DFT results

TiAlAs in Fdd2, #43, (010)-oriented surface, 11.1 Å thick film / PW91 / work function φ 3.9 eV